DFT results

Q: What does transition-state theory on r²SCAN+rVV10 (no better than guessing on published processes) give for the initial uptake of RuO4 after the inhibitor butylamine (100 Pa; a layer with a one-molecule gap in each cell wherever it stays) on bare (100) face of TiN vs. amorphous SiO₂ with 4.1 OH per nm² (precursor partial pressure 10 Pa) (remark: this method missed its lab check on sticking probabilities; first steps on ideal surfaces, not a film's selectivity; one patch of a glass that a learned potential made; the limits are for a further step that takes 1 s or no time; the slab has a lower form; this approach missed its lab check on selectivity; uptake on TiN(100) is rough)?
A: The lower limit of log10 of the uptake rate on TiN(100) over that on SiO2 (150 °C) is 11.3, the lower limit of log10 of the uptake rate on TiN(100) over that on SiO2 (250 °C) is 10.0, the lower limit of log10 of the uptake rate on TiN(100) over that on SiO2 (350 °C) is 9.1, the upper limit of log10 of the uptake rate on TiN(100) over that on SiO2 (150 °C) is 23.4, the upper limit of log10 of the uptake rate on TiN(100) over that on SiO2 (250 °C) is 22.0 and the upper limit of log10 of the uptake rate on TiN(100) over that on SiO2 (350 °C) is 21.1.